Simulation summary

| formula | symmetry | method | mixing enthalpy with respect to Im-3m V7Ir and Im-3m V7Pd [meV per atom] |
|---|---|---|---|
| IrPdV14 | #221 | HISS | -7.080 |